DFT results

According to HSE06+TS (on r²SCAN+rVV10's structures), TeBr in C2/m (scheme: MBD, parts: chains) has an interchain Eb (HSE06+TS) of 147 meV/Å.

At the PBEsol+DMFT at 600 K, paramagnetic level, iron iodine boracite (Fe₃B₇O₁₃I) in R3c shows a max. local √⟨m_z²⟩ (DMFT) of 3.89 Bohr magnetons, a largest persistent on-site moment along one axis in the paramagnetic DMFT solution of 3.87 Bohr magnetons and a paramagnetic bandgap Eg calculated with DMFT of 3.65 eV.